Relaxed structures from a DFT study of these cases:
- the reaction Sn* + F* + CH3COOH(g) → Sn(CH3COO)* + HF(g) at a top Sn atom (originally bonded to 6 F) on SnF4(001)
- the reaction Sn(CH3COO)* + 3 F* → Sn vacancy + SnF3(CH3COO)(g) at a top Sn atom (originally bonded to 6 F) on SnF4(001)
- the reaction Sn* + 4 F* → Sn vacancy + SnF4(g) at a top Sn atom (originally bonded to 6 F) on SnF4(001)
- the reaction Sn* + 4 F* + CH3COOH(g) → Sn vacancy + SnF3(CH3COO)(g) + HF(g) at a top Sn atom (originally bonded to 6 F) on SnF4(001)
- the etch reaction SnF4(s) + CH3COOH(g) → SnF3(CH3COO)(g) + HF(g) of bulk SnF4 (I4/mmm)
- a top Sn atom (originally bonded to 6 F) carrying 1 CH3COO (the surface has 1 F fewer) on SnF4(001)

They can include metastable forms and reference structures, such as a clean host or a free molecule. Learned potentials proposed many of the starting structures, and made any amorphous part.

A slab (2 C, 119 F, 3 H, 2 O and 30 Sn atoms), relaxed in r2SCAN+rVV10 with the first 40 atoms held:
156
Lattice="12.8433 0 0 0.0001 12.8432 0 0 0 30" pbc="T T F"
F 6.421 -0.001 6
F 2.568 1.284 6
F 11.558 2.568 6
F 7.705 3.852 6
F 3.853 5.136 6
F 0 6.421 6
F 8.99 7.705 6
F 5.137 8.99 6
F 1.284 10.274 6
F 10.274 11.558 6
Sn 6.421 -0.001 7.871
F 4.495 0.642 7.851
F 10.916 0.641 7.852
Sn 2.568 1.284 7.872
F 0.641 1.926 7.852
F 7.064 1.926 7.851
Sn 11.558 2.568 7.872
F 3.21 3.21 7.852
F 9.632 3.211 7.852
Sn 7.705 3.852 7.872
F 5.779 4.495 7.852
F 12.201 4.494 7.852
Sn 3.852 5.137 7.872
F 1.926 5.779 7.852
F 8.348 5.779 7.852
Sn -0.001 6.421 7.871
F 4.495 7.063 7.851
F 10.916 7.063 7.852
Sn 8.99 7.705 7.872
F 0.642 8.347 7.852
F 7.063 8.348 7.852
Sn 5.137 8.989 7.872
F 3.21 9.632 7.852
F 9.633 9.632 7.852
Sn 1.284 10.274 7.872
F 5.779 10.916 7.852
F 12.201 10.916 7.852
Sn 10.274 11.558 7.872
F 1.927 12.2 7.852
F 8.348 12.2 7.852
F 2.569 1.283 9.762
F 8.993 1.285 9.823
F 5.133 2.552 9.779
F 11.558 2.565 9.761
F 7.704 3.848 9.761
F 1.275 3.854 9.81
F 3.85 5.138 9.761
F 10.272 5.135 9.822
F 0.001 6.42 9.761
F 6.428 6.435 9.8
F 2.571 7.724 9.825
F 8.991 7.706 9.761
F 5.135 8.995 9.762
F 11.581 8.983 9.815
F 1.288 10.278 9.762
F 7.694 10.278 9.782
F 10.273 11.558 9.761
F 0.015 12.837 9.832
F 6.418 12.84 9.761
F 3.857 11.564 9.861
F 5.784 4.504 11.645
Sn 0.003 0 11.721
F 10.916 0.633 11.711
F 4.498 0.652 11.735
Sn 8.99 1.281 11.714
F 0.637 1.929 11.711
F 7.056 1.907 11.7
Sn 5.139 2.58 11.667
F 3.207 3.216 11.682
F 9.632 3.207 11.716
Sn 1.282 3.857 11.7
F 12.197 4.492 11.709
Sn 10.273 5.135 11.713
F 1.923 5.785 11.701
F 8.344 5.765 11.709
Sn 6.422 6.424 11.69
F 4.495 7.067 11.7
F 10.917 7.06 11.712
Sn 2.573 7.711 11.715
F 7.061 8.345 11.689
F 0.646 8.352 11.719
Sn 11.564 8.987 11.706
F 3.209 9.646 11.746
F 9.645 9.627 11.657
Sn 7.718 10.269 11.669
F 5.789 10.914 11.733
F 12.196 10.918 11.717
F 8.335 12.202 11.7
Sn 3.866 11.566 11.752
F 1.937 12.201 11.751
F 5.145 2.676 13.544
F 7.793 10.22 13.547
F 12.823 0 13.61
F 8.985 1.268 13.602
F 1.271 3.866 13.589
F 10.277 5.123 13.602
F 6.405 6.385 13.579
F 2.557 7.703 13.603
F 11.534 8.992 13.596
F 2.549 1.304 13.651
F 11.557 2.543 13.691
F 7.697 3.776 13.688
F 3.833 5.169 13.672
F 12.838 6.436 13.675
F 8.966 7.658 13.665
F 5.119 8.973 13.652
F 1.256 10.284 13.666
F 3.89 11.579 13.653
F 10.23 11.564 13.703
F 6.359 12.804 13.736
F 4.607 1.183 15.467
Sn 2.592 1.312 15.541
Sn 5.136 9.005 15.543
F 3.185 9.599 15.531
F 6.275 10.671 15.471
F 1.888 12.243 15.526
F 10.903 0.616 15.635
F 0.642 1.895 15.627
Sn 11.556 2.546 15.579
F 9.624 3.176 15.617
F 3.01 3.305 15.607
Sn 7.67 3.754 15.576
F 5.743 4.43 15.577
F 12.209 4.484 15.583
Sn 3.839 5.154 15.56
F 8.352 5.69 15.584
F 1.926 5.852 15.61
Sn 12.825 6.43 15.563
F 4.469 7.085 15.623
F 10.894 7.058 15.575
Sn 8.945 7.642 15.553
F 6.981 8.129 15.608
F 0.605 8.377 15.617
F 9.533 9.606 15.59
Sn 1.261 10.306 15.554
F 12.152 10.904 15.614
Sn 10.186 11.544 15.589
Sn 6.248 12.746 15.625
F 7.105 1.803 15.693
F 8.287 12.278 15.7
O 4.46 11.863 16.716
F 2.665 1.235 17.422
F 3.876 5.138 17.436
F 12.806 6.423 17.437
F 8.97 7.658 17.428
F 5.12 9.103 17.424
F 1.34 10.347 17.429
F 11.568 2.573 17.453
F 7.648 3.809 17.45
F 10.222 11.496 17.464
O 6.213 12.734 17.67
C 5.051 12.159 17.785
H 3.517 11.433 19.042
C 4.5 11.885 19.127
H 5.185 11.22 19.654
H 4.452 12.821 19.685

A slab (2 C, 119 F, 3 H, 2 O and 30 Sn atoms), relaxed in r2SCAN+rVV10 with the first 40 atoms held:
156
Lattice="12.8433 0 0 0.0001 12.8432 0 0 0 30" pbc="T T F"
F 6.421 -0.001 6
F 2.568 1.284 6
F 11.558 2.568 6
F 7.705 3.852 6
F 3.853 5.136 6
F 0 6.421 6
F 8.99 7.705 6
F 5.137 8.99 6
F 1.284 10.274 6
F 10.274 11.558 6
Sn 6.421 -0.001 7.871
F 4.495 0.642 7.851
F 10.916 0.641 7.852
Sn 2.568 1.284 7.872
F 0.641 1.926 7.852
F 7.064 1.926 7.851
Sn 11.558 2.568 7.872
F 3.21 3.21 7.852
F 9.632 3.211 7.852
Sn 7.705 3.852 7.872
F 5.779 4.495 7.852
F 12.201 4.494 7.852
Sn 3.852 5.137 7.872
F 1.926 5.779 7.852
F 8.348 5.779 7.852
Sn -0.001 6.421 7.871
F 4.495 7.063 7.851
F 10.916 7.063 7.852
Sn 8.99 7.705 7.872
F 0.642 8.347 7.852
F 7.063 8.348 7.852
Sn 5.137 8.989 7.872
F 3.21 9.632 7.852
F 9.633 9.632 7.852
Sn 1.284 10.274 7.872
F 5.779 10.916 7.852
F 12.201 10.916 7.852
Sn 10.274 11.558 7.872
F 1.927 12.2 7.852
F 8.348 12.2 7.852
F 6.423 0.005 9.761
F 2.57 1.284 9.761
F 8.993 1.294 9.793
F 5.145 2.578 9.789
F 11.554 2.57 9.761
F 1.278 3.858 9.818
F 7.707 3.854 9.761
F 3.859 5.14 9.762
F 10.271 5.131 9.829
F 0 6.42 9.761
F 6.416 6.417 9.825
F 2.574 7.699 9.814
F 8.983 7.697 9.762
F 5.137 8.988 9.761
F 11.554 8.99 9.82
F 1.286 10.269 9.761
F 7.699 10.267 9.818
F 3.853 11.549 9.813
F 10.271 11.559 9.761
F 0.001 12.84 9.815
F 4.508 0.636 11.681
F 10.92 0.647 11.689
Sn 8.992 1.281 11.682
F 0.632 1.927 11.705
F 7.072 1.947 11.694
Sn 5.135 2.568 11.677
F 3.213 3.211 11.673
F 9.616 3.211 11.734
Sn 1.286 3.849 11.708
F 5.809 4.483 11.728
F 12.202 4.486 11.716
Sn 10.277 5.135 11.719
F 8.338 5.749 11.736
F 1.933 5.777 11.717
Sn 6.421 6.422 11.714
F 4.497 7.08 11.741
F 10.91 7.064 11.709
Sn 2.562 7.706 11.703
F 0.638 8.35 11.698
F 7.043 8.355 11.714
Sn 11.555 8.989 11.711
F 3.23 9.624 11.712
F 9.627 9.618 11.706
Sn 7.704 10.274 11.709
F 5.785 10.942 11.724
F 12.195 10.915 11.709
Sn 3.85 11.557 11.703
F 1.92 12.193 11.696
F 8.337 12.203 11.68
Sn 12.842 12.841 11.706
F 9.013 1.226 13.569
F 2.555 1.296 13.628
F 5.1 2.529 13.564
F 1.302 3.841 13.595
F 10.281 5.145 13.603
F 6.432 6.458 13.598
F 2.549 7.734 13.589
F 11.561 8.984 13.6
F 7.722 10.278 13.594
F 3.824 11.576 13.588
F 12.832 12.836 13.595
F 6.49 0.145 13.696
F 11.545 2.566 13.719
F 3.911 5.061 13.658
F 12.839 6.414 13.677
F 8.972 7.678 13.707
F 1.278 10.271 13.686
F 10.246 11.543 13.653
F 7.654 3.61 13.922
F 5.197 9.234 13.852
F 4.399 7.108 15.398
F 4.486 0.45 15.479
Sn 6.588 0.517 15.541
Sn 2.618 1.274 15.516
Sn 3.926 5.139 15.548
F 1.974 5.776 15.535
Sn 10.181 11.55 15.54
F 10.86 0.634 15.572
F 0.675 1.901 15.608
Sn 11.561 2.56 15.609
F 3.269 3.2 15.588
F 12.342 4.446 15.639
Sn 0.039 6.398 15.566
F 10.932 7.01 15.618
Sn 8.988 7.64 15.595
F 0.634 8.354 15.598
F 9.653 9.581 15.593
Sn 1.234 10.291 15.573
F 12.14 10.928 15.607
F 8.19 12.003 15.568
F 1.887 12.211 15.576
F 9.788 3.535 15.728
F 5.919 4.856 15.693
F 8.355 5.727 15.654
F 7.064 8.367 15.681
Sn 5.115 8.973 15.718
F 3.188 9.667 15.717
Sn 7.702 3.749 15.808
F 8.208 1.645 15.967
F 6.007 2.407 15.954
O 5.71 10.924 16.288
F 2.719 1.22 17.394
F 3.837 5.18 17.422
F 0.07 6.433 17.44
C 5.776 11.515 17.423
F 10.14 11.582 17.418
O 6.252 12.7 17.427
F 11.612 2.451 17.48
F 9.002 7.71 17.471
F 5.015 8.484 17.54
F 1.237 10.323 17.452
F 7.733 3.881 17.675
H 4.331 10.553 18.628
C 5.339 10.96 18.72
H 5.986 10.122 18.988
H 5.384 11.736 19.476

A slab (2 C, 119 F, 3 H, 2 O and 30 Sn atoms), relaxed in r2SCAN+rVV10 with the first 40 atoms held:
156
Lattice="12.8433 0 0 0.0001 12.8432 0 0 0 30" pbc="T T F"
F 6.421 -0.001 6
F 2.568 1.284 6
F 11.558 2.568 6
F 7.705 3.852 6
F 3.853 5.136 6
F 0 6.421 6
F 8.99 7.705 6
F 5.137 8.99 6
F 1.284 10.274 6
F 10.274 11.558 6
Sn 6.421 -0.001 7.871
F 4.495 0.642 7.851
F 10.916 0.641 7.852
Sn 2.568 1.284 7.872
F 0.641 1.926 7.852
F 7.064 1.926 7.851
Sn 11.558 2.568 7.872
F 3.21 3.21 7.852
F 9.632 3.211 7.852
Sn 7.705 3.852 7.872
F 5.779 4.495 7.852
F 12.201 4.494 7.852
Sn 3.852 5.137 7.872
F 1.926 5.779 7.852
F 8.348 5.779 7.852
Sn -0.001 6.421 7.871
F 4.495 7.063 7.851
F 10.916 7.063 7.852
Sn 8.99 7.705 7.872
F 0.642 8.347 7.852
F 7.063 8.348 7.852
Sn 5.137 8.989 7.872
F 3.21 9.632 7.852
F 9.633 9.632 7.852
Sn 1.284 10.274 7.872
F 5.779 10.916 7.852
F 12.201 10.916 7.852
Sn 10.274 11.558 7.872
F 1.927 12.2 7.852
F 8.348 12.2 7.852
F 6.425 0 9.76
F 2.57 1.281 9.762
F 9.002 1.284 9.804
F 5.137 2.572 9.794
F 11.559 2.566 9.762
F 1.275 3.856 9.823
F 7.709 3.851 9.761
F 3.851 5.14 9.762
F 10.281 5.141 9.827
F 0.001 6.422 9.761
F 6.411 6.41 9.809
F 2.574 7.708 9.823
F 8.987 7.707 9.762
F 5.134 8.991 9.761
F 11.564 8.988 9.821
F 1.281 10.273 9.762
F 7.704 10.279 9.781
F 3.849 11.554 9.823
F 10.274 11.559 9.76
F 12.833 12.841 9.831
F 4.53 0.633 11.707
F 10.908 0.626 11.742
Sn 8.99 1.285 11.694
F 0.638 1.925 11.709
F 7.06 1.919 11.689
Sn 5.136 2.572 11.683
F 3.209 3.204 11.68
F 9.648 3.207 11.699
Sn 1.285 3.85 11.713
F 5.789 4.495 11.702
F 12.202 4.49 11.732
Sn 10.275 5.136 11.717
F 1.922 5.78 11.714
F 8.348 5.78 11.714
Sn 6.422 6.422 11.699
F 4.498 7.085 11.737
F 10.905 7.065 11.719
Sn 2.563 7.707 11.713
F 7.042 8.348 11.666
F 0.641 8.352 11.706
Sn 11.556 8.988 11.712
F 3.217 9.631 11.734
F 9.638 9.645 11.694
Sn 7.706 10.271 11.669
F 5.781 10.926 11.701
F 12.164 10.927 11.734
Sn 3.853 11.56 11.713
F 1.922 12.187 11.703
F 8.362 12.197 11.686
Sn 0 12.842 11.721
F 7.7 10.185 13.544
F 2.596 1.293 13.62
F 8.951 1.355 13.58
F 5.15 2.57 13.569
F 1.305 3.843 13.602
F 3.853 5.069 13.639
F 10.271 5.122 13.605
F 6.42 6.455 13.587
F 2.555 7.708 13.601
F 11.545 8.994 13.598
F 3.841 11.595 13.601
F 0.028 12.821 13.607
F 11.613 2.488 13.724
F 7.726 3.85 13.699
F 12.82 6.443 13.686
F 8.961 7.727 13.717
F 1.224 10.249 13.701
F 6.633 12.721 13.717
F 5.124 9.236 13.845
F 10.023 11.697 13.876
F 4.672 0.605 15.417
F 4.465 7.053 15.427
Sn 2.73 1.211 15.501
Sn 3.864 5.118 15.528
F 1.959 12.167 15.543
Sn 6.767 0.045 15.588
Sn 11.652 2.494 15.613
F 3.301 3.165 15.625
F 9.689 3.177 15.598
Sn 7.763 3.876 15.586
F 12.237 4.451 15.562
F 5.831 4.586 15.605
F 1.924 5.77 15.552
F 8.335 5.82 15.609
Sn 12.814 6.397 15.574
F 10.863 6.984 15.645
Sn 8.961 7.772 15.604
Sn 1.116 10.305 15.586
F 11.202 0.538 15.73
F 0.8 1.925 15.669
F 6.783 2.071 15.678
F 0.531 8.359 15.66
F 7.006 8.45 15.662
Sn 5.017 8.977 15.708
F 3.052 9.533 15.708
F 9.852 9.572 15.672
F 12.057 10.95 15.655
F 7.929 11.193 15.818
Sn 10.024 11.654 15.764
F 8.704 0.528 16.011
O 5.386 11.005 16.265
F 2.876 1.064 17.376
F 3.852 5.192 17.401
F 0.022 6.358 17.447
C 5.365 11.592 17.418
F 11.637 2.605 17.484
F 7.793 3.849 17.46
F 8.896 7.74 17.479
F 1.224 10.382 17.465
O 6.089 12.636 17.507
F 5.003 8.569 17.552
F 10.13 11.556 17.632
H 3.591 10.773 18.233
C 4.549 11.17 18.568
H 5.072 10.363 19.086
H 4.416 12.015 19.236

A slab (2 C, 119 F, 3 H, 2 O and 30 Sn atoms), relaxed in r2SCAN+rVV10 with the first 40 atoms held:
156
Lattice="12.8433 0 0 0.0001 12.8432 0 0 0 30" pbc="T T F"
F 6.421 -0.001 6
F 2.568 1.284 6
F 11.558 2.568 6
F 7.705 3.852 6
F 3.853 5.136 6
F 0 6.421 6
F 8.99 7.705 6
F 5.137 8.99 6
F 1.284 10.274 6
F 10.274 11.558 6
Sn 6.421 -0.001 7.871
F 4.495 0.642 7.851
F 10.916 0.641 7.852
Sn 2.568 1.284 7.872
F 0.641 1.926 7.852
F 7.064 1.926 7.851
Sn 11.558 2.568 7.872
F 3.21 3.21 7.852
F 9.632 3.211 7.852
Sn 7.705 3.852 7.872
F 5.779 4.495 7.852
F 12.201 4.494 7.852
Sn 3.852 5.137 7.872
F 1.926 5.779 7.852
F 8.348 5.779 7.852
Sn -0.001 6.421 7.871
F 4.495 7.063 7.851
F 10.916 7.063 7.852
Sn 8.99 7.705 7.872
F 0.642 8.347 7.852
F 7.063 8.348 7.852
Sn 5.137 8.989 7.872
F 3.21 9.632 7.852
F 9.633 9.632 7.852
Sn 1.284 10.274 7.872
F 5.779 10.916 7.852
F 12.201 10.916 7.852
Sn 10.274 11.558 7.872
F 1.927 12.2 7.852
F 8.348 12.2 7.852
F -0.001 0 9.809
F 6.422 -0.001 9.761
F 2.568 1.283 9.761
F 8.986 1.279 9.816
F 5.139 2.565 9.821
F 11.558 2.568 9.762
F 1.284 3.852 9.809
F 7.706 3.851 9.761
F 3.852 5.136 9.761
F 10.276 5.14 9.809
F 0 6.421 9.761
F 6.42 6.421 9.813
F 2.57 7.707 9.815
F 8.989 7.707 9.761
F 5.138 8.99 9.761
F 11.559 8.99 9.813
F 1.285 10.274 9.761
F 7.704 10.279 9.822
F 3.858 11.557 9.824
F 10.273 11.559 9.762
Sn 0 -0.001 11.699
F 4.501 0.64 11.713
F 10.917 0.64 11.701
Sn 8.99 1.285 11.706
F 0.642 1.927 11.702
F 7.061 1.919 11.715
Sn 5.137 2.567 11.712
F 3.21 3.209 11.701
F 9.63 3.213 11.693
Sn 1.285 3.853 11.699
F 5.778 4.495 11.703
F 12.202 4.498 11.701
Sn 10.275 5.138 11.698
F 1.928 5.778 11.7
F 8.35 5.784 11.7
Sn 6.421 6.421 11.703
F 4.495 7.062 11.706
F 10.918 7.064 11.703
Sn 2.569 7.706 11.704
F 0.642 8.346 11.702
F 7.06 8.347 11.704
Sn 11.559 8.991 11.703
F 3.214 9.63 11.709
F 9.633 9.633 11.703
Sn 7.706 10.274 11.711
F 5.781 10.922 11.722
F 12.206 10.915 11.699
Sn 3.853 11.559 11.714
F 1.926 12.201 11.701
F 8.338 12.205 11.725
F 0.008 0.004 13.589
F 2.588 1.28 13.634
F 8.998 1.3 13.595
F 5.132 2.58 13.602
F 11.55 2.582 13.628
F 1.289 3.852 13.59
F 7.708 3.862 13.625
F 3.847 5.132 13.645
F 10.273 5.138 13.589
F 0.009 6.417 13.646
F 6.421 6.416 13.593
F 2.566 7.699 13.595
F 8.988 7.711 13.646
F 11.563 8.984 13.593
F 1.282 10.269 13.643
F 7.708 10.261 13.6
F 10.301 11.55 13.634
F 3.839 11.556 13.604
F 6.379 0.017 13.726
F 5.136 8.982 13.657
F 10.916 0.651 15.536
Sn 2.551 1.281 15.522
F 0.635 1.931 15.51
Sn 11.555 2.573 15.518
Sn 7.714 3.87 15.513
F 12.207 4.495 15.55
Sn 3.852 5.133 15.534
F 8.343 5.792 15.546
Sn -0.001 6.421 15.535
F 10.915 7.056 15.55
Sn 8.994 7.717 15.536
Sn 5.136 8.988 15.547
Sn 1.281 10.27 15.532
Sn 10.275 11.565 15.525
F 1.928 12.196 15.55
F 8.358 12.19 15.492
Sn 6.423 0.002 15.619
F 4.472 0.656 15.643
F 7.083 1.947 15.573
F 3.208 3.203 15.569
F 9.637 3.232 15.554
F 5.778 4.484 15.552
F 1.93 5.778 15.574
F 4.498 7.053 15.564
F 0.637 8.346 15.558
F 7.065 8.35 15.569
F 3.204 9.619 15.559
F 9.65 9.632 15.56
F 5.762 10.911 15.582
F 12.205 10.923 15.557
F 2.47 1.287 17.399
F 11.571 2.566 17.39
F 7.708 3.87 17.391
F 3.876 5.097 17.407
F 12.839 6.418 17.407
F 8.999 7.698 17.407
F 5.119 8.965 17.419
F 1.287 10.274 17.404
F 10.274 11.583 17.396
H 5.53 2.349 17.53
O 6.587 12.701 17.532
C 5.487 1.84 18.492
C 6.493 0.74 18.602
H 4.488 1.412 18.593
H 5.655 2.561 19.287
O 7.165 0.503 19.555

A molecule (2 C, 3 F, 3 H, 2 O and 1 Sn atoms), relaxed in r2SCAN+rVV10:
11
pbc="F F F"
Sn 1.525 0.508 1.036
F 1.429 1.634 2.559
F 2.295 -1.052 1.783
F 2.669 1.511 -0.092
O 0.693 -0.602 -0.645
C -0.46 -0.193 -0.331
C -1.671 -0.549 -1.109
O -0.554 0.575 0.697
H -1.984 0.333 -1.671
H -1.46 -1.361 -1.797
H -2.482 -0.805 -0.43
